Formula; Space group; System; Theory; Net spin on the atom (in its Voronoi cell) [electrons]; Net p spin on the atom (in its PAW sphere) [electrons]; Net d spin on the atom (in its PAW sphere) [electrons]; Net f spin on the atom (in its PAW sphere) [electrons]
monoclinic hafnium dioxide; #14; nearest-neighbor Y_Hf–Mg_Hf pair, charge 0, spin 1/2, about C1 symmetry, nucleus: Y with 7 O at 2.16 to 2.39 Å, part of the defect, 3.23 Å from the atom with the most spin; HSE06; 0.003; 0.002; 0.002; 0.001